Simulation summary

## the gas-phase dissociative electron attachment e⁻ + ZnH(NH2) → ZnH⁻ + NH2
CCSD(T)//ωB97X-D3(BJ) results
remark: not checked against measurements
thermochemical onset at 0 K: 2.89 eV

## elementary step CH3C(C)CH* + O* → CH2C(C)CH* + OH* on Ru(10-15)
RPBE//rev-vdW-DF2 results
activation barrier with respect to the separately adsorbed reactants: 1.60 eV

## bare m-ZrO2(-111) surface, surface Zr atom (bonded to 6 O, and to O of the adsorbate; 1.4 Å below the adsorbate-free surface's top heavy atom; one of 3 alike) beside intact adsorbed Mo(CO)6, at a coverage of 0.75/nm²
r2SCAN on r2SCAN+rVV10 geometries results
remark: less sure, as electrons probably drifted into a level that the hole pulls down
net Bader charge of the core-ionized zirconium atom, core-hole charge included: 2.67 e

## the reaction CH3OH* + I* → CH3O* + HI* on Mo(321)
harmonic transition-state theory on optB88-vdW//rev-vdW-DF2 results
remark: the same calculation in rev-vdW-DF2 missed its lab check on barriers
common logarithm of the rate constant of the forward reaction in s⁻¹ per site, at 200 °C and unit coverages: 4.8
common logarithm of the rate constant of the forward reaction in s⁻¹ per site, at 300 °C and unit coverages: 6.1
common logarithm of the rate constant of the forward reaction in s⁻¹ per site, at 400 °C and unit coverages: 7.0
log₁₀(k_−1/s⁻¹), reverse step, per site with θ = 1 for each reacting adsorbate, T = 300 °C: 10.9

## elementary step CHOH* + * → CH* + OH* on Cu(111)
harmonic transition-state theory on RPBE//rev-vdW-DF2 results
log₁₀ of the forward rate constant kf (s⁻¹) at 200 °C: 0.9
log₁₀ of the forward rate constant kf (s⁻¹) at 300 °C: 2.9
log₁₀ of the forward rate constant kf (s⁻¹) at 400 °C: 4.4
log₁₀(k_−1/s⁻¹), reverse step, per site with θ = 1 for each reacting adsorbate, T = 300 °C: 4.1

## one Bi atom on free-standing single-layer h-BN with a tetravacancy (one N and its three neighbours) having 6 H-terminated rim atoms, one H each
rev-vdW-DF2 on r2SCAN+rVV10 geometries results
remark: the same calculation in r2SCAN+rVV10 missed its lab check
Eb at the lowest-energy site, relative to the free atom (positive = bound): 0.24 eV
saddle-point energy for permeation relative to the free atom: 2.08 eV
energy of the most strongly bound site measured from the adatom state on the pristine sheet: -0.06 eV
energy change from an adatom on the pristine sheet to the transition state for crossing the sheet: 2.26 eV

## β-Si3N4(0001) slab carrying 6.0 OH and 6.0 NH surface groups per nm², reaction C4H12NSi* + H2O → C4H13NOSi + H* at a full inhibitor layer of bis(dimethylamino)dimethylsilane (bound by SiMe2(NMe2)2 + H* → SiC4H12N* + C2H7N; 2.0 per nm²), 1.50 nm² periodic slab, gas held at 10 Pa
transition-state theory on optB88-vdW//r2SCAN+rVV10 results
remark: r2SCAN+rVV10 missed its lab check on layers' densities and losses; the slab has a lower form
Arrhenius activation energy of the surface reaction starting from the adsorbed state at 250 °C: 1.41 eV
log10 of the rate constant from the adsorbed state in s⁻¹ at 250 °C: -1.8
base-10 logarithm of the reverse rate coefficient in s⁻¹ at 250 °C: -2.7
Arrhenius activation energy of the gaseous product's desorption step, 250 °C: 1.11 eV
log10 of the desorption rate constant of the gaseous product in s⁻¹ at 250 °C: 7.3
log10 of the reaction probability at 250 °C: -15.8

## amorphous Al2O3 film surface with an areal OH density of 7.2/nm², BCl3 adsorbed, 1.11 nm² periodic slab model
r2SCAN+rVV10 results
remark: includes a surface proton's move; one patch of a glass that a learned potential made; the slab has a lower form
change in the cell's dipole moment on adsorption (positive if its positive end points outward): -0.51 e Å
zero-point energy (ZPE) contribution to the adsorption energy: 0.09 eV
entropy of adsorption in the harmonic approximation at 250 °C and 1 bar: -174 J/(mol K)

## (411) twin boundary in rutile TiO2
DFT (r2SCAN) results
remark: not checked against measurements; may depend on the cell's size; a lower structure may exist; the cut leaves faces that lie above the crystal's plain ones; the boundary is a wide layer
work of separation (W_sep): 1.53 J m⁻²

## clean MgO(100) with adsorbed WF6, molecular adsorption, coverage 0.71 nm⁻²
r2SCAN+rVV10 results
remark: a bond of the surface opens
Bader net charge on the adsorbed molecule or its fragments: -0.53 e
ΔE_vac on adsorption: 0.98 eV

## amorphous indium gallium zinc oxide with an atomic ratio of In:Ga:Zn = 2:1:1, O atom (neighbours Zn at 1.93 Å (which has 4 O), Zn at 1.95 Å (4 O), In at 2.14 Å (6 O), Ga at 2.16 Å (5 O); 3.12 Å from the defect) at an O vacancy (charge 0; the missing O was bonded to 1 Ga and 2 Zn; nearest metals Ga at 1.6 Å, Zn at 1.6 Å, Zn at 2.8 Å, Zn at 3.0 Å and Zn at 3.3 Å)
DFT (r2SCAN) results
remark: not checked against measurements; a learned potential made the glass; with the core hole its sign may differ
O 1s XPS binding energy shift (initial-state approximation) referenced to the mean of all O sites in the defect-free film: -0.21 eV
O 1s binding energy shift without final-state effects, relative to the same atom in the absence of the defect: 0.58 eV

## Σ77 (8-23)[11-2] symmetric tilt grain boundary in fcc Al
r2SCAN + Landauer transport results
remark: this method missed its lab check
specific resistance (resistance × area): 0.294 fΩ m²
mean reflection coefficient for electrons: 29.7 %
Landauer conductance divided by cross-sectional area: 1.011 ×10¹⁵ S/m²

## Sn-doped orthorhombic Pbcn HfO2 with 3.12% of cation sites doped, zero pressure, one Hf31SnO64 SQS
DFT-LDA results
remark: not checked against measurements
E − E_Pca2_1: 110.9 meV per formula unit

## (010)-oriented NiSi (Pnma axes, b shortest) with 21.3 hydrogen atoms per square nanometer adsorbed on its previously bare surface, in-plane supercell area: 1.13 nm2
RPBE//r2SCAN+rVV10 results
remark: a rebuilt layer, which a real surface needn't reach; the starting surface has a lower form
surface work function: 4.50 eV
work function change relative to the unmodified surface: -0.05 eV

## InGaZnO4 (P2/m), substitutional Al on the Ga site (AlGa), Ga and Zn ordered in rows, charge 0, Cs symmetry, local vibrational mode: the only one, mainly a stretch of O-Al
PBEsol at r2SCAN's lattice results
remark: its lab check passed, but had no case like this; may lie within the host's longitudinal optical band
ν_harm: 687 1/cm

## one N atom replacing one O atom in amorphous In-Zn oxide (In:Zn atomic ratio 1:3), fourfold oxygen site, bonds of 1.93, 1.96 and 2.19 Å to Zn and 2.17 Å to In before defect formation
hybrid DFT (HSE06) results
remark: a learned potential made the glass; not checked against measurements, and a related check on crystals missed; one site in one model
V_O filling energy per ½N2 (charge 0 vacant, -1 occupied, εF at the CBM, negative if energy is released): 0.18 eV
V_O filling energy per ½N2 (charge +2 vacant, -1 occupied, εF at the CBM, negative if energy is released): 0.89 eV

## I4/mmm Pt2Si(112) under a thin melt-quenched SiO2 layer, layer of 40 atoms per nm², mean of 2 samples, 137 Å² surface cell
PBEsol + Boltzmann transport results
remark: the same calculation in r2SCAN missed its lab check on pure metals; a learned potential made the layer
1 - p (0 for a specular surface): 0.884
current-direction-averaged slope of film resistivity versus inverse thickness per surface, thick-film limit: 26.70 μΩ cm nm
(ρ_film − ρ0)·t/2 for a thick film with two identical surfaces, j ∥ [11-1]: 23.53 μΩ cm nm
(ρ_film − ρ0)·t/2 for a thick film with two identical surfaces, j ∥ [1-10]: 29.82 μΩ cm nm

## isolated neutral Ar–Sn diatomic system, lowest state found, classical two-body scattering using the repulsive portion of V(R), COM collision energy
scalar-relativistic MP2 results
remark: not checked against measurements
momentum-transport cross section for collisions at 100 eV: 4.58 Å²
momentum-transport cross section for collisions at 300 eV: 2.67 Å²
momentum-transport cross section for collisions at 1000 eV: 1.38 Å²
momentum-transport cross section for collisions at 3000 eV: 0.675 Å²

## freestanding AlN thin film with (11-20) orientation and 10 cation layers derived from the wurtzite structure (P63mc), with 1 adsorbed H2O per face in a 27 Å² surface unit cell
r2SCAN+rVV10 results
remark: not checked against measurements
energy relative to bulk wurtzite (P63mc) and isolated H2O at 0 K: 151.4 meV per cation

## clean Pt(111), Ru atom (in C9H9O3Ru; bonded to 7 C, and to Pt of the surface) of the adsorbed product of the step Ru(dmbd)(CO)3 → C9H9O3Ru* + H* (Ru(dmbd)(CO)3 dissociates at a C-H bond of one of the diene's methyls; dmbd = 2,3-dimethylbutadiene), at a coverage of 0.94/nm²
PBEsol ΔSCF on r2SCAN+rVV10 geometries results
remark: not checked against measurements; the program warned about the relaxation's electronic state; the product may have lower forms; less sure for a transition metal in a compound
core-level Ru 3d5/2 binding-energy shift (relative to Ru bonded to 7 C in gaseous Ru(dmbd)(CO)3, after adding the adsorbate-free surface's work function): -0.95 eV

## gaseous Ta(NtBu)(NEt2)2⁻, singlet, anion of: (tert-butylimido)bis(diethylamido)tantalum
ωB97X-D3(BJ) results
distance from the Ta centre to the nearest ligand N atom: 1.794 angstrom
longest Ta–N distance from the central atom to a ligand: 2.033 angstrom
θ_min(N–Ta–N): 114 degrees
maximum bond angle θ(N-Ta-N): 127 degrees

## gas-phase dissociative electron attachment e⁻ + Zr(iPr)(OMe)3 → Zr(OMe)3⁻ + iPr
r2SCAN-D4//ωB97X-D3(BJ) results
remark: not checked against measurements
thermochemical onset at 0 K: 2.23 eV

## reaction RuCp2* → Ru(Cp)* + (Cp)* on Al-terminated RuAl(100)
RPBE//rev-vdW-DF2 results
remark: the saddle is mainly another motion than the bond's breaking
transition-state energy referenced to the vapour-phase reactant: 2.23 eV

## amorphous SiO2 with 4.1 OH per nm², reaction O-H* + Ru(acac)3 → O-Ru(acac)2* + Hacac (Ru(acac)3 = tris(acetylacetonato)ruthenium) at a full inhibitor layer of acetic acid (bound by AcOH + OH* → C2H3O2* + H2O; 3.4 per nm²), 1.45 nm² cell
HSE06-D3(BJ)//r2SCAN+rVV10 results
remark: not checked against measurements; an unconfirmed saddle; crowded by its periodic images; one patch of a glass that a learned potential made; the slab has a lower form
activation barrier from the adsorbed state: 2.60 eV